Relaxed structures from a DFT study of S on C's site at the Si core of the 90° Shockley partial in SiC (F-43m)

They can include metastable forms and reference structures, such as a clean host or a free molecule. Learned potentials proposed many of the starting structures, and made any amorphous part.

The defect in the dipole's cell (C287SSi288), relaxed in r2SCAN:
576
Lattice="15.0888 -15.1411 0.0158 16.9147 15.1411 -0.0209 0 0 12.3218" pbc="T T T"
Si 17.457 -12.284 0.013
C 12.054 -10.417 0.011
C 17.395 -10.397 0.009
Si 13.833 -9.775 0.01
C 8.439 -7.894 0.016
C 13.818 -7.88 0.008
Si 15.603 -7.25 0.006
C 15.638 -5.361 0.005
C 20.924 -5.38 0.005
Si 22.696 -4.784 0.021
Si 6.592 -4.715 0.012
Si 12.079 -4.71 0.006
Si 17.425 -4.73 0.003
C 22.75 -2.9 0.023
C 27.842 -2.914 0.007
C 6.516 -2.813 0.007
C 12.178 -2.814 0.007
C 17.533 -2.842 0
Si 2.865 -2.202 0.01
Si 14.026 -2.189 0.006
C 2.616 -0.311 0.035
Si 0.807 0.322 0.006
Si 6.038 0.362 0.01
C 16.294 2.219 -0.006
C 27.269 2.156 0.006
Si 18.091 2.845 -0.007
Si 29.043 2.83 -0.006
Si 12.854 2.916 -0.004
C 18.16 4.737 -0.001
C 23.55 4.675 0.028
C 12.877 4.777 0.003
Si 25.351 5.323 0.004
Si 14.641 5.386 0.002
Si 19.954 5.352 0.004
C 9.34 7.249 -0.005
C 14.638 7.262 0.005
C 19.966 7.251 0.002
Si 11.105 7.859 0.017
Si 16.402 7.891 -0.001
Si 21.754 7.878 0.008
C 11.079 9.72 0.046
C 16.36 9.777 -0.005
C 21.723 9.783 -0.003
Si 12.825 10.359 0.005
Si 18.122 10.407 -0.008
C 18.024 12.298 -0.015
Si 14.467 12.909 -0.017
Si 10.985 0.507 0.102
Si 23.545 2.752 0.065
Si 24.52 -2.322 0.17
C 25.056 -0.5 0.605
Si 8.854 0.599 0.904
C 26.589 -0.493 1.316
C 8.47 2.326 1.449
C 13.053 -12.935 1.547
C 14.737 -10.405 1.549
C 20.034 -10.369 1.532
Si 16.503 -9.768 1.548
C 11.126 -7.893 1.547
C 16.488 -7.883 1.546
C 21.776 -7.881 1.538
Si 12.922 -7.251 1.55
Si 23.546 -7.288 1.549
Si 18.257 -7.247 1.544
C 18.287 -5.367 1.543
C 7.526 -5.337 1.546
C 12.956 -5.349 1.548
Si 20.061 -4.751 1.545
Si 9.347 -4.708 1.515
Si 14.763 -4.724 1.544
C 20.146 -2.868 1.539
C 9.363 -2.786 1.459
C 14.873 -2.832 1.546
Si 16.691 -2.198 1.54
Si 11.315 -2.141 1.532
C 22.173 -0.383 1.489
C 16.948 -0.313 1.522
Si 18.768 0.313 1.495
Si 30.171 0.313 1.512
C 3.265 2.226 1.535
C 13.677 2.245 1.539
C 18.969 2.2 1.527
Si 20.799 2.801 1.533
Si 4.983 2.904 1.517
Si 15.452 2.865 1.537
Si 10.232 2.975 1.516
C 20.847 4.703 1.542
C 26.243 4.66 1.539
C 10.23 4.813 1.533
C 15.509 4.75 1.541
Si 6.698 5.406 1.507
Si 12.005 5.399 1.541
Si 17.285 5.373 1.54
C 17.292 7.263 1.54
Si 13.752 7.882 1.546
Si 19.069 7.886 1.54
C 13.712 9.756 1.548
C 19.032 9.783 1.535
Si 15.461 10.399 1.536
Si 20.808 10.413 1.535
C 15.367 12.283 1.524
Si 17.104 12.93 1.524
C 16.886 14.822 1.52
Si 14.813 -12.293 1.551
Si 11.129 -9.808 1.551
Si 7.534 -7.259 1.556
C 23.539 -5.443 1.558
Si 25.289 -4.835 1.624
C 3.808 -2.825 1.554
Si 21.921 -2.271 1.553
Si 26.962 -2.328 1.554
Si 5.584 -2.174 1.56
C 5.351 -0.275 1.616
C 11.804 -0.27 1.57
Si 3.478 0.339 1.567
Si 13.555 0.352 1.554
Si 26.268 2.724 1.552
Si 22.652 5.316 1.568
C 22.658 7.233 1.55
C 11.992 7.256 1.555
C 25.26 -2.993 1.715
C 24.385 2.104 1.656
Si 23.92 0.231 1.868
S 9.165 -0.345 2.875
Si 8.428 -2.47 3.046
C 29.277 -0.335 3.011
Si 21.342 0.268 3.018
Si 27.4 0.265 2.963
Si 7.587 2.946 3.007
C 7.588 4.797 3.038
C 15.716 -12.926 3.09
Si 17.464 -12.286 3.093
C 12.049 -10.424 3.089
C 17.396 -10.403 3.087
Si 13.831 -9.78 3.088
Si 19.148 -9.758 3.081
C 8.436 -7.899 3.097
C 13.818 -7.885 3.086
C 19.13 -7.888 3.082
Si 15.601 -7.252 3.085
Si 20.893 -7.271 3.079
Si 10.233 -7.244 3.086
C 15.637 -5.362 3.083
C 20.9 -5.416 3.084
C 10.251 -5.324 3.075
Si 22.666 -4.843 3.091
Si 6.607 -4.721 3.095
Si 12.066 -4.705 3.086
Si 17.424 -4.731 3.082
C 22.673 -3.019 3.089
C 27.845 -2.9 3.102
C 6.547 -2.779 3.098
C 12.148 -2.798 3.092
C 17.531 -2.845 3.079
Si 2.858 -2.205 3.09
Si 14.023 -2.182 3.086
Si 19.321 -2.221 3.076
C 2.624 -0.312 3.088
C 14.329 -0.307 3.107
C 19.55 -0.334 3.055
Si 0.819 0.323 3.071
Si 16.124 0.326 3.083
Si 11.185 0.518 3.093
C 16.301 2.218 3.077
C 21.662 2.153 3.096
C 27.244 2.161 3.065
C 5.835 2.339 3.067
C 11.072 2.342 3.064
Si 18.097 2.842 3.072
Si 29.031 2.819 3.061
Si 12.852 2.912 3.078
C 18.163 4.734 3.078
C 23.546 4.672 3.129
C 12.874 4.776 3.082
Si 19.956 5.348 3.082
Si 25.35 5.317 3.087
Si 9.35 5.408 3.072
Si 14.642 5.387 3.081
C 19.966 7.249 3.08
C 9.339 7.257 3.081
C 14.637 7.262 3.084
Si 11.109 7.855 3.101
Si 16.402 7.89 3.08
Si 21.755 7.873 3.086
C 11.089 9.704 3.129
C 16.358 9.776 3.077
C 21.728 9.785 3.077
Si 12.825 10.362 3.094
Si 18.119 10.405 3.074
C 18.02 12.295 3.065
Si 14.462 12.918 3.056
Si 6.01 0.488 3.218
Si 23.533 2.752 3.186
Si 24.354 -2.347 3.267
C 23.845 -0.515 3.731
C 22.306 -0.503 4.404
Si 8.023 0.578 4.415
C 26.733 -0.381 4.548
C 13.038 -12.939 4.623
Si 14.806 -12.299 4.628
C 14.733 -10.409 4.629
C 20.033 -10.366 4.628
Si 11.147 -9.785 4.632
Si 16.501 -9.771 4.627
C 11.135 -7.88 4.626
C 16.485 -7.886 4.625
C 21.778 -7.881 4.619
Si 7.535 -7.258 4.642
Si 18.254 -7.252 4.622
Si 23.546 -7.279 4.636
Si 12.927 -7.246 4.624
C 18.282 -5.374 4.622
C 23.542 -5.427 4.644
C 7.53 -5.335 4.638
C 12.961 -5.348 4.62
Si 20.055 -4.765 4.621
Si 9.351 -4.706 4.627
Si 14.765 -4.724 4.624
C 20.132 -2.892 4.619
C 3.788 -2.846 4.629
C 9.368 -2.775 4.633
C 14.877 -2.836 4.621
Si 21.903 -2.328 4.611
Si 26.957 -2.271 4.632
Si 5.545 -2.178 4.643
Si 16.693 -2.199 4.617
Si 11.282 -2.145 4.64
C 16.949 -0.315 4.621
Si 3.414 0.329 4.647
Si 18.749 0.317 4.603
Si 30.15 0.31 4.571
Si 13.489 0.361 4.642
C 3.259 2.225 4.622
C 13.665 2.244 4.622
C 18.957 2.205 4.617
C 8.458 2.346 4.559
Si 20.779 2.816 4.621
Si 26.339 2.803 4.638
Si 4.981 2.909 4.62
Si 10.223 2.933 4.613
Si 15.448 2.859 4.618
C 15.506 4.746 4.62
C 20.84 4.714 4.628
C 26.279 4.705 4.623
C 10.224 4.786 4.611
Si 22.646 5.329 4.65
Si 6.701 5.402 4.591
Si 11.998 5.387 4.627
Si 17.284 5.369 4.619
C 11.989 7.248 4.638
C 22.656 7.242 4.632
C 17.29 7.258 4.62
Si 13.752 7.876 4.626
Si 19.067 7.88 4.621
C 13.714 9.748 4.628
C 19.027 9.775 4.615
Si 15.46 10.399 4.616
Si 20.801 10.402 4.617
C 15.366 12.288 4.603
Si 17.105 12.931 4.603
C 16.887 14.824 4.584
Si 25.298 -4.823 4.683
C 25.275 -2.973 4.739
C 5.166 -0.3 4.684
C 11.617 -0.248 4.694
C 24.558 2.138 4.742
Si 24.987 0.258 4.953
C 7.801 -0.291 6.027
Si 21.515 0.258 6.048
Si 8.31 -2.158 6.112
C 19.64 -0.338 6.101
C 29.36 -0.339 6.126
Si 27.565 0.263 6.082
C 21.694 2.155 6.138
C 5.878 2.254 6.146
Si 7.59 2.953 6.121
C 7.581 4.799 6.13
C 18.022 12.296 6.148
Si 14.467 12.909 6.144
C 15.709 -12.926 6.17
Si 17.457 -12.284 6.172
C 12.054 -10.417 6.172
C 17.395 -10.397 6.167
Si 13.833 -9.775 6.17
Si 19.146 -9.741 6.161
C 8.44 -7.894 6.181
C 13.818 -7.88 6.167
C 19.135 -7.869 6.162
Si 10.236 -7.253 6.169
Si 15.603 -7.25 6.166
Si 20.904 -7.252 6.16
C 15.638 -5.361 6.164
C 20.924 -5.381 6.165
C 10.263 -5.342 6.158
Si 22.696 -4.784 6.182
Si 6.591 -4.715 6.176
Si 12.08 -4.71 6.158
Si 17.425 -4.731 6.162
C 22.75 -2.9 6.184
C 27.842 -2.914 6.168
C 6.514 -2.815 6.171
C 12.178 -2.815 6.152
C 17.533 -2.842 6.159
Si 2.862 -2.203 6.177
Si 14.026 -2.192 6.157
Si 19.333 -2.219 6.151
C 2.612 -0.312 6.193
C 14.31 -0.306 6.165
Si 0.805 0.322 6.165
Si 16.109 0.33 6.152
Si 6.015 0.355 6.203
C 16.292 2.218 6.16
C 27.269 2.156 6.167
C 11.086 2.351 6.156
Si 18.09 2.844 6.155
Si 23.545 2.752 6.227
Si 29.043 2.829 6.155
Si 12.843 2.909 6.161
C 18.159 4.736 6.162
C 23.55 4.676 6.191
C 12.873 4.773 6.165
Si 25.351 5.323 6.167
Si 9.35 5.4 6.15
Si 14.638 5.383 6.162
Si 19.953 5.352 6.166
C 9.34 7.249 6.158
C 14.637 7.26 6.166
C 19.965 7.25 6.164
Si 11.105 7.859 6.18
Si 16.401 7.889 6.161
Si 21.753 7.878 6.169
C 11.079 9.719 6.208
C 16.359 9.776 6.158
C 21.722 9.782 6.16
Si 12.825 10.359 6.167
Si 18.121 10.406 6.155
Si 24.52 -2.322 6.331
Si 10.926 0.502 6.294
C 25.056 -0.5 6.766
Si 8.832 0.509 7.346
C 26.59 -0.493 7.477
C 9.401 -2.741 7.615
C 22.174 -0.383 7.65
C 8.457 2.323 7.632
C 13.053 -12.935 7.708
Si 14.812 -12.293 7.711
C 14.737 -10.404 7.71
C 20.031 -10.365 7.691
Si 11.131 -9.806 7.714
Si 16.503 -9.768 7.708
C 11.128 -7.891 7.71
C 16.488 -7.882 7.706
C 21.774 -7.878 7.699
Si 23.545 -7.288 7.711
Si 7.542 -7.239 7.721
Si 12.924 -7.25 7.709
Si 18.257 -7.247 7.703
C 18.287 -5.367 7.703
C 23.539 -5.442 7.719
C 7.544 -5.305 7.711
C 12.958 -5.347 7.706
Si 20.061 -4.751 7.705
Si 9.361 -4.673 7.675
Si 14.764 -4.724 7.704
C 20.146 -2.868 7.699
C 3.816 -2.819 7.719
C 14.872 -2.832 7.704
Si 21.921 -2.271 7.713
Si 26.962 -2.328 7.716
Si 5.598 -2.155 7.736
Si 16.692 -2.2 7.698
Si 11.333 -2.145 7.681
C 11.767 -0.291 7.744
C 16.946 -0.315 7.685
Si 3.463 0.342 7.729
Si 13.515 0.336 7.717
Si 18.768 0.312 7.657
Si 30.17 0.313 7.672
C 3.259 2.228 7.695
C 13.658 2.227 7.701
C 18.969 2.201 7.689
Si 26.269 2.725 7.714
Si 20.8 2.803 7.694
Si 4.978 2.908 7.68
Si 15.438 2.855 7.7
Si 10.213 2.954 7.687
C 15.501 4.742 7.702
C 20.85 4.708 7.704
C 26.245 4.662 7.702
C 10.224 4.801 7.699
Si 22.655 5.324 7.729
Si 6.695 5.41 7.671
Si 11.996 5.388 7.705
Si 17.28 5.37 7.701
C 11.989 7.249 7.717
C 22.666 7.247 7.712
C 17.29 7.261 7.702
Si 13.749 7.877 7.708
Si 19.07 7.888 7.702
C 13.711 9.752 7.71
C 19.036 9.785 7.698
Si 15.459 10.396 7.698
Si 20.814 10.423 7.698
C 15.366 12.282 7.686
Si 17.103 12.93 7.686
C 16.884 14.822 7.68
Si 25.288 -4.835 7.786
C 5.311 -0.265 7.785
C 24.387 2.105 7.818
C 25.26 -2.993 7.876
Si 23.921 0.232 8.03
C 9.113 -0.28 9.055
Si 27.4 0.265 9.124
C 17.394 -10.401 9.248
Si 13.832 -9.779 9.249
Si 19.147 -9.756 9.242
C 13.82 -7.884 9.248
C 19.129 -7.886 9.243
Si 15.603 -7.252 9.246
Si 20.891 -7.268 9.24
Si 10.236 -7.234 9.246
C 15.638 -5.362 9.245
C 20.899 -5.414 9.245
C 10.253 -5.307 9.234
Si 12.074 -4.702 9.247
Si 17.425 -4.732 9.243
C 22.673 -3.018 9.25
C 17.53 -2.846 9.24
Si 14.023 -2.186 9.248
Si 19.321 -2.222 9.237
Si 8.599 -2.113 9.187
C 19.551 -0.334 9.216
C 29.277 -0.336 9.172
Si 0.815 0.324 9.233
Si 16.117 0.325 9.242
Si 21.343 0.269 9.179
Si 10.889 0.355 9.247
C 11.026 2.245 9.22
C 16.296 2.215 9.236
C 27.245 2.162 9.226
C 5.823 2.354 9.229
Si 18.096 2.843 9.233
Si 29.032 2.819 9.222
Si 12.804 2.862 9.236
Si 7.58 2.955 9.176
C 12.852 4.742 9.243
C 18.164 4.737 9.238
C 7.581 4.806 9.204
Si 25.352 5.324 9.248
Si 9.346 5.406 9.233
Si 14.626 5.368 9.242
Si 19.96 5.356 9.243
C 14.63 7.249 9.245
C 9.338 7.256 9.242
C 19.977 7.263 9.241
Si 16.397 7.884 9.241
Si 21.77 7.899 9.247
C 16.356 9.771 9.238
C 21.758 9.825 9.238
Si 18.119 10.404 9.235
C 18.02 12.295 9.226
Si 14.461 12.918 9.217
C 15.714 -12.925 9.251
Si 17.461 -12.283 9.254
C 12.051 -10.424 9.25
C 8.441 -7.888 9.258
Si 22.665 -4.842 9.252
Si 6.649 -4.645 9.256
C 27.845 -2.902 9.263
C 12.157 -2.8 9.254
C 6.64 -2.672 9.255
Si 2.859 -2.202 9.252
C 2.614 -0.309 9.252
C 14.312 -0.305 9.264
C 21.664 2.156 9.257
Si 23.535 2.755 9.346
C 23.548 4.678 9.29
Si 11.108 7.852 9.262
C 11.088 9.703 9.29
Si 12.824 10.361 9.255
Si 24.353 -2.347 9.428
Si 5.998 0.502 9.371
C 23.845 -0.515 9.892
Si 8.097 0.51 10.369
C 22.306 -0.502 10.565
C 26.733 -0.381 10.709
Si 30.15 0.31 10.733
C 8.444 2.318 10.71
C 16.886 14.824 10.748
C 13.039 -12.939 10.784
Si 14.806 -12.298 10.79
C 14.733 -10.408 10.791
C 20.03 -10.361 10.791
Si 11.149 -9.784 10.791
Si 16.501 -9.771 10.789
C 11.138 -7.878 10.785
C 16.485 -7.885 10.787
C 21.776 -7.875 10.781
Si 18.254 -7.251 10.784
Si 23.545 -7.277 10.797
Si 7.542 -7.24 10.8
Si 12.929 -7.244 10.787
C 18.282 -5.374 10.784
C 23.541 -5.425 10.804
C 7.545 -5.307 10.795
C 12.962 -5.346 10.785
Si 20.055 -4.764 10.783
Si 25.298 -4.823 10.844
Si 9.36 -4.673 10.785
Si 14.766 -4.724 10.787
C 20.132 -2.892 10.781
C 3.801 -2.834 10.785
C 14.877 -2.835 10.785
C 9.399 -2.738 10.785
Si 21.903 -2.327 10.772
Si 26.956 -2.271 10.793
Si 5.567 -2.152 10.789
Si 11.294 -2.151 10.814
Si 16.694 -2.2 10.78
C 5.156 -0.283 10.84
C 11.609 -0.265 10.839
C 16.949 -0.316 10.778
Si 3.411 0.334 10.807
Si 13.469 0.349 10.796
Si 18.749 0.316 10.762
C 3.253 2.229 10.784
C 13.653 2.231 10.778
C 18.957 2.206 10.776
Si 20.781 2.818 10.781
Si 26.34 2.804 10.798
Si 4.975 2.913 10.78
Si 10.207 2.91 10.753
Si 15.439 2.853 10.776
C 15.501 4.741 10.78
C 20.843 4.719 10.788
C 26.28 4.707 10.783
C 10.219 4.773 10.768
Si 22.649 5.336 10.81
Si 6.697 5.41 10.751
Si 11.991 5.377 10.785
Si 17.281 5.368 10.779
C 11.987 7.241 10.798
C 17.29 7.258 10.78
C 22.663 7.254 10.792
Si 13.749 7.871 10.787
Si 19.07 7.884 10.781
C 13.713 9.745 10.788
C 19.033 9.779 10.775
Si 15.459 10.398 10.776
Si 20.81 10.416 10.775
C 15.365 12.287 10.763
Si 17.104 12.931 10.763
C 25.275 -2.973 10.9
C 24.559 2.139 10.902
Si 24.988 0.258 11.114
C 7.8 -0.296 12.068
Si 21.515 0.258 12.209
Si 27.565 0.264 12.243
Si 7.582 2.956 12.25
C 15.709 -12.926 12.333
Si 19.146 -9.74 12.325
C 19.135 -7.869 12.325
Si 10.236 -7.252 12.325
Si 20.903 -7.251 12.322
C 10.262 -5.341 12.312
Si 8.312 -2.157 12.253
Si 19.333 -2.218 12.313
C 14.316 -0.303 12.316
C 19.64 -0.338 12.262
C 29.359 -0.339 12.288
Si 16.113 0.332 12.308
C 21.694 2.155 12.298
C 5.877 2.258 12.307
C 11.098 2.359 12.309
C 7.582 4.801 12.286
Si 9.35 5.4 12.304
